First-principles data

Within r2SCAN+rVV10, monoclinic HgC₄N₂H₄Cl₂ (C2/m) is found to have a vibrational free energy (50 K) of 169 meV/atom, a vibrational free energy (100 K) of 166 meV/atom, a vibrational free energy (200 K) of 155 meV/atom, a vibrational free energy (298 K) of 140 meV/atom, a vibrational free energy (600 K) of 67 meV/atom and a vibrational free energy (1000 K) of -70 meV/atom.

cubic ordered Hf₀.₂₅Zr₀.₇₅C (Pm-3m) was studied in r2SCAN, where its strongest Raman line efficiency equals 0 ×10⁻⁹ per cm per sr and its total Raman efficiency equals 0 ×10⁻⁹ per cm per sr.